Calculated properties

zinc-blende ZnS (space group F-43m), -1% biaxial strain in the (001) plane by Stillinger-Weber (force field) -> E_strained − E_unstrained 1.157 meV/atom, mean in-plane normal stress in the tension-positive convention -0.983 GPa
wurtzite GeC (space group P63mc), +2% biaxial strain in the (0001) plane by GGA-PBEsol -> E_strained − E_unstrained 13.32 meV/atom, mean in-plane normal stress in the tension-positive convention 9.193 GPa